DFT results

Compound  Space group  Case  Theory  Plasma energy of the free electrons [eV]
monoclinic Al2Cu13S16Sn  Cm, #8  -  r2SCAN, from the optical spectrum  1.43
orthorhombic IrRh2  Immm, #71  -  r2SCAN, from the optical spectrum  8.52
monoclinic Cu11GeS15Zn3  Cm, #8  -  r2SCAN, from the optical spectrum  2.51
monoclinic Li3O8Ti4  Cm, #8  -  r2SCAN, from the optical spectrum  2.22
orthorhombic Al5LaMg7  Imm2, #44  -  r2SCAN, from the optical spectrum  4.82
cubic N4Ta3Ti  Pm-3m, #221  -  r2SCAN, from the optical spectrum  10.35
rhombohedral Cd17Sr2  R-3m, #166  -  r2SCAN, from the optical spectrum  4.34
rhombohedral GaNa4O4V  R-3m, #166  wavelength: 633, thickness: 10  r2SCAN+U, from the optical spectrum  3.36
trigonal Hf24N23  P31m, #157  wavelength: 633, thickness: 10  r2SCAN, from the optical spectrum  3.29
Li4CuZnSi2  P-6m2  -  r2SCAN, from the optical spectrum  4.37
rhombohedral Ag2Ba3  R-3, #148  -  r2SCAN, from the optical spectrum  1.73
monoclinic Hf3S6Sr  C2/m, #12  -  r2SCAN+rVV10, from the optical spectrum  3.63
tetragonal Hf2Ni2Sn  P42/mnm, #136  -  r2SCAN, from the optical spectrum  2.41
orthorhombic perovskite NbO3Sr  -  -  r2SCAN, from the optical spectrum  4.66
Sr2TiMoO6  Fm-3m  -  r2SCAN, from the optical spectrum  2.45
trigonal Cu5Li2Zn5  P3m1, #156  -  r2SCAN, from the optical spectrum  8.07
rhombohedral Ba7Bi8O24  R32, #155  -  r2SCAN, from the optical spectrum  2.63
MnSb7  R-3m  -  r2SCAN, from the optical spectrum  5.74
orthorhombic CoI3Ti4  Amm2, #38  wavelength: 555, thickness: 200  r2SCAN, from the optical spectrum  1.12
trigonal Ge2N10Sc2Ti5  P-3m1, #164  -  r2SCAN+rVV10, from the optical spectrum  3.38
orthorhombic CoErGa  Pnma, #62  -  r2SCAN, from the optical spectrum  2.46
Mg2Ga  Pnnm  -  r2SCAN, from the optical spectrum  7.20
orthorhombic AgAuK  Pmma, #51  -  r2SCAN+rVV10, from the optical spectrum  6.21
triclinic Cu21OTe16  P1, #1  -  r2SCAN, from the optical spectrum  2.06
monoclinic NiPt3Si4  P21/m, #11  -  r2SCAN, from the optical spectrum  4.41
rock-salt CPa  -  -  r2SCAN+rVV10, from the optical spectrum  5.76
triclinic Bi2F4Hg4O4Ta  P-1, #2  wavelength: 633, thickness: 10  r2SCAN+rVV10, from the optical spectrum  4.25
CsYAgTe3  Cmcm  -  r2SCAN, from the optical spectrum  2.05
tetragonal Cu2LiTe4Zn  I-42m, #121  -  r2SCAN+rVV10, from the optical spectrum  3.66
tetragonal N5Nb4  I4/m, #87  -  r2SCAN, from the optical spectrum  5.04
Mg7Ga3  P63mc  -  r2SCAN, from the optical spectrum  5.01
cubic LiS4Y3  Pm-3m, #221  -  r2SCAN, from the optical spectrum  4.99